1. amorphous InGaZnO_x (In/Ga/Zn molar ratio 4/1/1), Ga atom (neighbours O at 1.79, 1.82 and 1.87 Å; nearest metal Zn at 2.74 Å; 1.77 Å from the defect) with the most spin in its sphere at an O vacancy (charge +1; the missing O was bonded to 1 In, 1 Ga and 2 Zn; nearest metals Ga at 1.8 Å, In at 2.3 Å, Zn at 2.3 Å, Zn at 2.5 Å and Zn at 3.4 Å): LAK on r²SCAN geometries (remark: not checked against measurements; a learned potential made the glass; it may ionize in a larger cell; the isotropic part lacks core polarization; this form is never the stable one in HSE06) isotropic ⁶⁹Ga hyperfine coupling 1588 MHz, principal ⁶⁹Ga hyperfine value (smallest in size) 1520 MHz, principal ⁶⁹Ga hyperfine value (middle in size) 1522 MHz, principal ⁶⁹Ga hyperfine value (largest in size) 1722 MHz
2. amorphous Ga2O3, Ga atom (neighbours O at 1.82, 1.84, 1.89 and 1.91 Å; nearest metal Ga at 2.82 Å; 5.13 Å from the defect) at an O vacancy holding one H (charge 0; as H on metal; the missing O was bonded to 3 Ga; nearest metals Ga at 1.9 Å, Ga at 2.0 Å, Ga at 2.4 Å, Ga at 3.4 Å and Ga at 3.6 Å): LAK on r²SCAN geometries (remark: not checked against measurements; a learned potential made the glass; it may ionize in a larger cell; the isotropic part lacks core polarization; this form is never the stable one in HSE06) isotropic ⁶⁹Ga hyperfine coupling 114 MHz, principal ⁶⁹Ga hyperfine value (smallest in size) 112 MHz, principal ⁶⁹Ga hyperfine value (middle in size) 113 MHz, principal ⁶⁹Ga hyperfine value (largest in size) 116 MHz
3. amorphous InGaZnO4 of low density (5.24 g/cm³), Ga atom (neighbours O at 1.80, 1.83, 1.85 and 1.86 Å; nearest metal In at 2.98 Å; 4.4 Å from the defect) at an O vacancy (charge +1; the missing O was bonded to 2 Ga and 1 Zn; nearest metals Ga at 1.8 Å, Zn at 2.1 Å, Ga at 2.7 Å, Zn at 3.1 Å and Zn at 3.6 Å): DFT (r2SCAN) (remark: not checked against measurements; a learned potential made the glass; this method's Ga and In couplings were 30 to 70% too small in two measured radicals; the isotropic part lacks core polarization; this form is never the stable one in HSE06) isotropic ⁶⁹Ga hyperfine coupling 66.7 MHz, principal ⁶⁹Ga hyperfine value (smallest in size) 64.1 MHz, principal ⁶⁹Ga hyperfine value (middle in size) 64.4 MHz, principal ⁶⁹Ga hyperfine value (largest in size) 71.7 MHz
4. a-GaZnO (Ga:Zn = 5:1), Ga atom (neighbours O at 1.81, 1.86, 1.87 and 1.89 Å; nearest metal Ga at 3.09 Å; 5.15 Å from the defect) at an O vacancy holding one H (charge 0; as H on metal; the missing O was bonded to 2 Ga and 1 Zn; nearest metals Ga at 1.6 Å, Ga at 1.8 Å, Zn at 2.2 Å, Ga at 2.9 Å and Ga at 3.1 Å): HSE06 on r²SCAN geometries (remark: not checked against measurements; a learned potential made the glass; it may ionize in a larger cell; this method's Ga and In couplings were 30 to 70% too small in two measured radicals; the isotropic part lacks core polarization; this form is never the stable one in HSE06) isotropic ⁶⁹Ga hyperfine coupling 142 MHz, principal ⁶⁹Ga hyperfine value (smallest in size) 139 MHz, principal ⁶⁹Ga hyperfine value (middle in size) 140 MHz, principal ⁶⁹Ga hyperfine value (largest in size) 147 MHz